Task: estimate the anisotropic Eliashberg theory in PBEsol result for SrCuSi (P-6m2).
Answer: superconducting critical temperature T_c (anisotropic Migdal–Eliashberg) 0.3 K